Computed values

When an O atom (bonded to 2 In and 2 Ga; 2.83 Å from the defect) at an O vacancy holding one H (charge -1; as H on metal; the missing O was bonded to 2 In and 1 Zn; nearest metals In at 2.0 Å, In at 2.1 Å, Zn at 2.7 Å, Zn at 3.5 Å and In at 3.6 Å) in reduced-density amorphous InGaZnO4 (ρ = 5.53 g cm⁻³) is calculated with r2SCAN (remark: not checked against measurements; a learned potential made the glass; it may ionize in a larger cell; metals trap two of the electrons, and in HSE06 such forms are almost never as stable as charge +1; without the cell's charged background, about 0.2 eV higher per unit of positive charge; with the core hole its sign may differ), the initial-state O 1s binding-energy shift (relative to its element's mean in the defect-free film) is 0.10 eV and the initial-state O 1s binding-energy shift (relative to the same atom without the defect) is 0.13 eV.
When an O atom (bonded to 2 Ga and 1 Zn; 2.74 Å from the defect) at interstitial H (charge -1; as H on metal; nearest metals In at 1.8 Å, Zn at 2.0 Å, In at 2.8 Å, Ga at 2.9 Å and Zn at 3.2 Å) in amorphous In-Ga-Zn oxide (In:Ga:Zn = 1:3:2) is calculated with r2SCAN (remark: not checked against measurements; a learned potential made the glass; usually not the lowest form at this charge; without the cell's charged background, about 0.2 eV higher per unit of positive charge; with the core hole its sign may differ), the initial-state O 1s binding-energy shift (relative to its element's mean in the defect-free film) is -0.34 eV and the initial-state O 1s binding-energy shift (relative to the same atom without the defect) is -0.02 eV.
We ran r2SCAN on an O atom (bonded to 4 In; 3.77 Å from the defect) at interstitial H (charge -1; as a hydroxyl; nearest metals In at 2.4 Å, In at 2.5 Å, In at 2.5 Å, In at 2.6 Å and In at 3.1 Å) in amorphous phase of In-Ga-Zn-O with 10:1:1 cation stoichiometry (remark: not checked against measurements; a learned potential made the glass; it may ionize in a larger cell; metals trap two of the electrons, and in HSE06 such forms are almost never as stable as charge +1; includes a lasting rearrangement of the glass; without the cell's charged background, about 0.2 eV higher per unit of positive charge; with the core hole its sign may differ) and found that its initial-state O 1s binding-energy shift (relative to its element's mean in the defect-free film) is 0.07 eV and its initial-state O 1s binding-energy shift (relative to the same atom without the defect) is 0.11 eV.
We ran r2SCAN on an O atom (bonded to 1 Ga and 2 Zn; 3.12 Å from the defect) at an O vacancy (charge 0; the missing O was bonded to 2 Ga and 2 Zn; nearest metals Zn at 1.7 Å, Ga at 1.8 Å, Ga at 1.8 Å, Zn at 2.6 Å and Zn at 3.1 Å) in amorphous oxide of Ga and Zn in the atomic ratio 1:1 (remark: not checked against measurements; a learned potential made the glass; with the core hole its sign may differ) and found that its initial-state O 1s binding-energy shift (relative to its element's mean in the defect-free film) is -0.62 eV and its initial-state O 1s binding-energy shift (relative to the same atom without the defect) is -0.26 eV.
When an O atom (bonded to 2 In and 1 Ga; 3.02 Å from the defect) at an O vacancy holding one H (charge +1; as H on metal; the missing O was bonded to 2 In and 2 Zn; nearest metals Zn at 1.8 Å, In at 2.1 Å, In at 2.5 Å, Zn at 2.6 Å and In at 3.1 Å) in amorphous In-Ga-Zn oxide (In:Ga:Zn = 3:1:2) is calculated with r2SCAN (remark: not checked against measurements; a learned potential made the glass; without the cell's charged background, about 0.2 eV higher per unit of positive charge; with the core hole its sign may differ), the initial-state O 1s binding-energy shift (relative to its element's mean in the defect-free film) is -0.10 eV and the initial-state O 1s binding-energy shift (relative to the same atom without the defect) is -0.08 eV.
When an O atom (bonded to 3 Ga; 3.28 Å from the defect) at interstitial H (charge -1; as H on metal; nearest metals Zn at 1.8 Å, In at 1.9 Å, Zn at 2.8 Å, Ga at 3.0 Å and Zn at 3.2 Å) in amorphous In-Ga-Zn oxide (In:Ga:Zn = 1:2:1) is calculated with r2SCAN (remark: not checked against measurements; a learned potential made the glass; usually not the lowest form at this charge; includes a lasting rearrangement of the glass; without the cell's charged background, about 0.2 eV higher per unit of positive charge; with the core hole its sign may differ), the initial-state O 1s binding-energy shift (relative to its element's mean in the defect-free film) is 0.27 eV and the initial-state O 1s binding-energy shift (relative to the same atom without the defect) is 0.08 eV.